DFT results

Q: What does r²SCAN+rVV10 give for Cu3PSe2S2(110) surface (space group Pmn21)?
A: The surface energy γ is 0.4 J/m².

Task: estimate the r²SCAN result for magnesium aluminate spinel(110) surface (space group Fd-3m).
Answer: surface energy γ 2.1 J/m²
When MgAl2O4 (spinel, Fd-3m) is measured, the mean surface energy is 1.8 J/m² (surface enthalpy, average over faces, derived indirectly, oxide melt solution calorimetry).